Simulation summary

Task: estimate the HSE06 hybrid DFT result for the (001) surface of RbCuTe3 in C2/c (15.4 Å film) (remark: doubtful: it includes the strain energy of another functional's geometry).
Answer: surface energy 0.18 J m-2

Q: What does DFT (PBEsol) give for the (10-10) surface plane of scandium palladium aluminum silicide (Sc3Pd2Al3Si) in P-62m (12.2 Å thick layer)?
A: The surface energy is 1.66 J m-2.

Q: What does DFT-LDA give for the (001) surface plane of hafnium copper silicide (Hf2CuSi4) in Cmcm (7.3 Å thick layer) (remark: doubtful: it includes the strain energy of another functional's geometry)?
A: The surface energy is 2.22 J m-2.

Q: What does EAM (force field) give for the (110) surface plane of W-Cu-Al compound WCu4Al3 in P4/mmm (3.9 Å thick layer)?
A: The surface energy is 1.60 J m-2.

Q: What does optB88-vdW give for the (110) surface plane of Co-Pt-Cu compound Co3Pt4Cu in P4/mmm (3.8 Å thick layer) (remark: doubtful: it includes the strain energy of another functional's geometry)?
A: The surface energy is 2.39 J m-2.

Task: estimate the DFT (PBEsol) result for the (0001) surface of MnFe3 in P63/mmc (7.8 Å film) (remark: doubtful).
Answer: surface energy 3.16 J m-2

Task: estimate the r2SCAN meta-GGA result for the (100) surface of Ag2CuPS4 in I-4 (5.5 Å film).
Answer: surface energy 0.42 J m-2

Task: estimate the MACE-MPA-0 (machine-learned potential) result for the (001) surface of Ni3Sn in Pmmn (9.0 Å film).
Answer: surface energy 1.39 J m-2

Task: estimate the r2SCAN+SOC result for the (110) surface of CdZnS2 in Pna21 (10.3 Å film) (remark: doubtful: it includes the strain energy of another functional's geometry).
Answer: surface energy 0.73 J m-2

Task: estimate the HSE06 hybrid DFT result for the (100) surface of Y3Sn7 in Cmmm (6.5 Å film) (remark: doubtful: it includes the strain energy of another functional's geometry).
Answer: surface energy 0.91 J m-2

Task: estimate the DFT-LDA result for the (10-11) surface plane of ScCo6Ge4Si2 in P6/mmm (11.2 Å thick layer) (remark: doubtful: it includes the strain energy of another functional's geometry).
Answer: surface energy 2.13 J m-2

Q: What does HSE06 hybrid DFT give for the (11-20) surface plane of CaLaAsSe in R3m (10.7 Å thick layer)?
A: The surface energy is 1.01 J m-2.

Task: estimate the HSE06 hybrid DFT result for the (001) surface of LaSn in Cmcm (13.2 Å film) (remark: doubtful: it includes the strain energy of another functional's geometry).
Answer: surface energy 0.83 J m-2

Task: estimate the r2SCAN meta-GGA result for the (010) surface plane of Y6C2N in C2/m (3.5 Å thick layer).
Answer: surface energy 1.15 J m-2

Q: What does DFT (PBEsol) give for the (001) surface of Ir2NiO6 in P42/mnm (9.2 Å film)?
A: The surface energy is 2.66 J m-2.

Q: What does DFT (PBEsol) give for the (110) surface plane of fluorite-type samarium dihydride (9.6 Å thick layer)?
A: The surface energy is 0.87 J m-2.